Simulation summary

Calculations on Cr on Al's site in alpha-Al2O3 [R-3c] (net spin 2 μB at charge +1 and 3 μB at charge 0) with DFT-r2SCAN (remark: this method missed its lab check) yield a transition level ε(+/0) measured from the VBM of 1.10 eV and a transition level ε(+/0) measured down from the CBM of 6.06 eV.